Simulation summary

According to r²SCAN with HSE06's shift, amorphous 72TiO2–28SiO2 (mol%) (remark: a learned potential made the glass) has a calculated E_Tauc of 4.26 eV and a n (λ = 633 nm) of 2.082.
According to r²SCAN with HSE06's shift, a-Si0.71Al0.29O1.129N0.484 (remark: a learned potential made the glass) has a calculated E_Tauc of 5.73 eV and a n (λ = 633 nm) of 1.701.
At the r²SCAN with HSE06's shift level, a-As40Ge25Se35 (remark: a learned potential made the glass; this method failed a lab check: Tauc gap, between like materials) shows a calculated E_Tauc of 1.05 eV.
According to r²SCAN with HSE06's shift, a-Hf0.87Zr0.13O1.825N0.117 (remark: a learned potential made the glass) has a calculated E_Tauc of 4.60 eV and a n (λ = 633 nm) of 2.150.